DFT results

r²SCAN+D3 gives amorphous Te-Se-Ge-Sb (29.6 at.% Se, 22 at.% Ge and 15 at.% Sb, balance Te) (remark: a learned potential made the glass) a calculated E_gap (excl. tail states) of 1.236 eV. r²SCAN+rVV10 predicts that amorphous Hf38Ba37Zr25 oxide (remark: a learned potential made the glass) has a density of 6.60 g/cc. r²SCAN+rVV10 predicts that amorphous La46Si35Ti19 oxide (remark: a learned potential made the glass; this method failed its lab check; its conductivities tend to be low) has an Allen–Feldman κ at 100 K of 0.370 W/m-K, an Allen–Feldman κ at 150 K of 0.488 W/m-K, an Allen–Feldman κ at 200 K of 0.569 W/m-K, an Allen–Feldman κ at 250 K of 0.626 W/m-K, an Allen–Feldman κ at 400 K of 0.721 W/m-K and an Allen–Feldman κ at 500 K of 0.752 W/m-K. r²SCAN+rVV10 gives amorphous Se-Sb-As-Ge (25 at.% Sb, 23 at.% As and 12 at.% Ge, balance Se) (remark: a learned potential made the glass; its conductivities tend to be high) a Cahill-Pohl minimum thermal conductivity at 300 K of 0.29 W/m-K, a glass-limit thermal conductivity from Cahill's formula for T ≫ Θ_D of 0.29 W/m-K, a P-wave velocity V_P of 2.40 km s⁻¹ and a v_T of 1.30 km s⁻¹.